At the HSE06 level, VInAsF6 (space group P3) shows a net magnetic moment μ of 0.33 μB per atom.